{"formula": "Cd2Zn4SeS5", "sg": "P1", "xc": "r2SCAN", "V/N [Å³/atom]": 21.9}